{"formula": "amorphous In-Ga-Zn oxide (In:Ga:Zn = 1:2:1)", "case": "Zn atom (bonded to 4 O; 3.47 Å from the defect) at interstitial H (charge -1; as a hydroxyl; nearest metals Ga at 2.5 Å, Ga at 2.5 Å, Ga at 2.8 Å, In at 2.8 Å and In at 3.0 Å)", "xc": "HSE06 on r²SCAN geometries", "remark": "such values missed their lab check; a learned potential made the glass; it may ionize in a larger cell; metals trap two of the electrons, and in HSE06 such forms are almost never as stable as charge +1; includes a lasting rearrangement of the glass; the sign means little, as η is near 1", "⁶⁷Zn quadrupolar coupling constant C_Q [MHz]": -28.0}
{"formula": "surface Al(CH₃)₃ splitting into Al(CH₃)₂ and CH₃, all adsorbed, on Al/Sc-terminated Al₃Sc(111) precovered with 4.3 N(CH₃)₂ per nm²", "case": "surface cell area 1.16 nm²", "xc": "harmonic transition-state theory on optB88-vdW//rev-vdW-DF2", "remark": "the same calculation in rev-vdW-DF2 missed its lab check on clean surfaces' barriers; the surface itself rearranges; the saddle has no imaginary mode on a rigid slab; the layer rearranges into a higher form than its reference, and a lower one may exist; the barrier may be too low, as DFT didn't follow the whole path", "decadic logarithm of the forward rate coefficient in s⁻¹ at 200 °C": -2.0, "decadic logarithm of the forward rate coefficient in s⁻¹ at 300 °C": 0.4, "decadic logarithm of the forward rate coefficient in s⁻¹ at 400 °C": 2.1}
{"formula": "zincblende GaAs", "sg": "F4̄3m", "case": "Sn_Ga–Se_As complex, charge 0, atom: Se with 3 Ga at 2.46 Å and 1 Sn at 3.17 Å, part of the defect", "xc": "r2SCAN", "net Bader charge on Se in the ground state [e]": -0.77}
{"formula": "polar o-phase (Pca21) Hf₀.₅Zr₀.₅O₂ (101) film with 8 layers of metal ions and vacuum on both sides", "case": "polar c axis, layer-by-layer Hf/Zr ordering, 1 adsorbed HCl per face per 37 Å² surface unit cell", "xc": "one-shot HSE06 on r²SCAN+rVV10 orbitals and geometries", "remark": "not checked against measurements; the bare film is only metastable; it may have no barrier to the lower form; sensitive to the arrangement of H; only metastable", "IP − IP_bare (each from the bulk valence band edge and averaged over both faces) [eV]": 1.43}
{"formula": "amorphous oxide of In and Zn in the atomic ratio 1:2", "case": "O atom (bonded to 2 In and 2 Zn; 2.72 Å from the defect) at an O vacancy holding one H (charge +1; as H on metal; the missing O was bonded to 1 In and 3 Zn; nearest metals Zn at 1.7 Å, Zn at 2.0 Å, Zn at 2.3 Å, In at 2.8 Å and In at 3.1 Å)", "xc": "LAK on r²SCAN geometries", "remark": "such values missed their lab check; a learned potential made the glass; includes a lasting rearrangement of the glass", "¹⁷O C_Q [MHz]": 2.47}
{"formula": "Ag(111)/Pca2_1-ZrO₂(111)/Ag(111) junction in short circuit", "case": "single-domain film of 6 cation layers, sharp interfaces, fcc Ag electrodes strained to the film lattice, P relative to cubic fluorite", "xc": "HSE06 band edges on the r²SCAN+rVV10 line-up", "remark": "this method missed its lab check; the electrode is strained by up to 6.2%", "Φn (P pointing away from the interface) [eV]": 2.05, "n-type Schottky barrier with polarisation pointing towards the interface [eV]": 1.57, "Schottky barrier for holes ΦBp (P away from the contact) [eV]": 3.50, "hole injection barrier at the electrode to which the polarization points [eV]": 3.98}
{"formula": "hydroxylated alpha-Al₂O₃ (0001) carrying 15.3 × 10¹⁴ bridging OH/cm²", "case": "band of the umbrella of CH3 bonded to C (2 modes per cell) at the reacting site after the step Ru(dmbd)(CO)3 → Ru(dmbd)(CO)2* + CO (dmbd = 2,3-dimethylbutadiene), cell area 1.4 nm²", "xc": "PBEsol", "remark": "not checked against measurements; the product may have lower forms", "infrared intensity per cell for polarization perpendicular to the surface [km/mol]": 8.4}
{"formula": "N₂ adsorbed on hydroxylated m-HfO₂(001), 7.6 bridging OH nm⁻²", "case": "intact molecule, surface coverage 0.95 nm^-2", "xc": "RPBE-D3//r²SCAN+rVV10", "remark": "not checked against measurements", "ΔE_ads (negative means binding) [eV]": -0.12}
{"formula": "hydroxylated anatase TiO₂(001) slab with 4.7 terminally bound OH per nm² of surface", "case": "surface Ti atom (bonded to 5 O, and to O of the adsorbate; 1.6 Å below the adsorbate-free surface's top heavy atom) beside intact adsorbed EtOH, coverage = 0.78/nm2", "xc": "PBEsol ΔSCF on r²SCAN+rVV10 geometries", "remark": "the real surface's full reconstruction is left out; its calibration, in a metal, may not carry over; less sure for a transition metal in a compound", "Ti 2p3/2 core-level binding energy (CLBE, from the surface's pre-adsorption vacuum level, aligned to one measured peak) [eV]": 463.09}
{"formula": "interstitial oxygen near the 4H-SiC(112̄0)/SiO₂ interface", "case": "a-SiO₂, 1.7 Å from interface 1, bonding 1 O + 1 Si (charge 0) / 2 Si (charge -2)", "xc": "HSE06", "remark": "one site in one model; its rebonding leaves an atom further out short of a bond; its depth differs with its charge; this method missed its lab check", "disproportionation energy U_eff for 2 D^q → D^(q+1) + D^(q−1), q = -1 [eV]": 1.16}
{"formula": "α-cristobalite SiO₂ (101) with a trimethylsiloxy grafting density of 2.4 nm⁻² and a surface OH density of 2.4 nm⁻²", "case": "N atom (in a molecule with no bond to the surface; bonded to 2 C) of intact adsorbed 1,2,4-triazole, coverage = 0.61/nm2", "xc": "PBEsol ΔSCF on r²SCAN+rVV10 geometries", "remark": "not checked against measurements; one of several forms of this termination", "core-level N 1s binding-energy shift (relative to N bonded to 2 C in gaseous triazole) [eV]": -1.03}
{"formula": "interstitial Ge in p-OSG (SiCOH), CH3/Si = 2/3", "case": "charge +2, Fermi level at the gap centre, ⟨lowest-energy site⟩ averaged over the simulation cells", "xc": "HSE06 on r²SCAN geometries", "remark": "not checked against measurements; the glass is a bond-switching model", "dissolution energy with respect to a free Ge atom [eV]": 0.44}